First-principles data

With PET-MAD-S 1.6 (machine-learned potential), we obtain for a (10-10)-oriented surface of Au2CuSn3 (P-3m1, #164) (slab thickness = 7.4 Å) a specific surface energy of 0.73 J m⁻².
Calculations on a (11-20)-oriented surface of CrFeTe2 (P-3m1, #164) (slab thickness = 6.0 Å) with RPBE (remark: doubtful: it includes the strain energy of another functional's geometry) yield a specific surface energy of 0.56 J m⁻².
Calculations on As replacing Te (AsTe) (next to 6 Ge) in Ge2SbAuTe5 (P3m1, #156) (1/20 substitution) with PBE yield a density of electronic states g(E) within roughly 0.4 eV on either side of the Fermi level of 0.505 states/eV per atom.
With PBE, we obtain for Sn substituting for Ga in GaAs (P-3m1) (1 in 18) a density of electronic states g(E) within roughly 0.4 eV on either side of the Fermi level of 0.473 states/eV per atom.
Measurements on SnS (Pnma) find an electron affinity of 3.65 eV (single crystal, 300 K, XPS and IPES). Calculations on the (110) surface of SnS (Pnma) (9.4 Å film) with LDA yield an E_vac − E_CBM of 4.59 eV.
Calculations on Cs4RbCa2As3 (I4/mmm, #139) with AM05 yield a reciprocal of the direction-averaged inverse hole effective mass of 0.699 m_e and a Rb5Ca2As3–Cs5Ca2As3 mixing energy (I4/mmm endmembers as reference) of 5.118 meV atom⁻¹.
With PBE, we obtain for a (001)-oriented surface of NaMnF4 (P21/c, #14) (slab thickness = 8.4 Å) a highest spin moment of any atom of 3.653 Bohr magnetons.
With HSE06@PBE, we obtain for a (100)-oriented surface of LiBiSeTe (Pmn21, #31) (slab thickness = 6.7 Å) a calculated VBM–CBM gap of 1.07 eV.
With PBE, we obtain for a neutral N vacancy (VN) (next to 3 Al and 1 Ga) in YGaAl2N4 (P3m1, #156) (supercell of 32 atoms) an average outward breathing displacement of the defect's nearest neighbours of 0.013 Å and a max. displacement of host atoms of 0.194 Å.
Calculations on a (010)-oriented surface of Y2ScInN4 (Cm, #8) (slab thickness = 8.4 Å) with PET-MAD-S 1.6 (machine-learned potential) yield a specific surface energy of 2.35 J m⁻².
Calculations on C replacing N (CN) in wurtzite aluminum nitride (P63mc, #186) (1/18 substitution) with PBEsol yield a ΔE_sub of 5.11 eV.
With LDA, we obtain for vanadium replacing Ti (next to 6 N) in Ti2Nb2CN3 (Pmmm, #47) (1/8 substitution) a density of electronic states g(E) within roughly 0.4 eV on either side of the Fermi level of 0.444 states/eV per atom, a spin polarization P close to the Fermi level of 4.64 %, a M_tot per cell of 0.961 Bohr magnetons and a highest spin moment of any atom of 0.770 Bohr magnetons.
Calculations on a (11-20)-oriented surface of HgZnSeTe (P3m1, #156) (slab thickness = 4.3 Å) with vdW-DF-cx yield an E_vac − E_VBM of 5.71 eV.
Calculations on Ge replacing B (GeB) in AlBSb2 (P-4m2, #115) (1/8 substitution) with SevenNet-0 (machine-learned potential) yield a ΔE_sub of -0.69 eV.
With PBE, we obtain for a (10-10)-oriented surface of titanium monoxide (P-62m, #189) (slab thickness = 16.0 Å) a specific surface energy of 1.89 J m⁻².
As measured, bulk TiO2 (anatase, I41/amd) has a band gap of 3.2 eV (bulk). Calculations on a (100)-oriented surface of anatase titanium dioxide (I41/amd, #141) (slab thickness = 5.7 Å) with PBEsol yield a calculated VBM–CBM gap of 2.15 eV.
Calculations on a sheet of nickel phosphorus triselenide with PBE (remark: not the ground state) yield a work function φ of 4.89 eV.
Calculations on a neutral I vacancy (VI) in La2Ir2I (P63/mmc, #194) (supercell of 30 atoms) with optB88-vdW yield a density of electronic states g(E) within roughly 0.4 eV on either side of the Fermi level of 0.702 states/eV per atom.
With r²SCAN, we obtain for a neutral Sr vacancy (VSr) in distrontium cuprate (Immm, #71) (30-atom cell, μi = μi(pure element)) (remark: doubtful: it includes the strain energy of another functional's geometry) a defect formation enthalpy ΔHf of 6.26 eV.
Calculations on a (010)-oriented surface of Al4PAs2Sb (Cm, #8) (slab thickness = 8.1 Å) with optB88-vdW yield a calculated VBM–CBM gap of 1.29 eV.
Calculations on Li18SbAs5 (P-62m, #189) with MACE-MPA-0 (machine-learned potential) yield a compression modulus of 36 GPa.
Calculations on Mg2Cr2P2BrCl (Cmm2, #35) with r²SCAN yield a magnetic moment of 1.00 μB/atom.
With PBE, we obtain for a (11-20)-oriented surface of niobium phosphide (P-6m2, #187) (slab thickness = 11.5 Å) (remark: doubtful: it includes the strain energy of another functional's geometry) a specific surface energy of 2.37 J m⁻².
In the lab, bulk AlAs (zincblende, F-43m) shows a smallest direct gap of 3.14 eV (300 K, transmission). Calculations on a (110)-oriented surface of zinc-blende aluminum arsenide (slab thickness = 6.0 Å) with HSE06 yield a calculated minimum vertical band gap of 1.208 eV.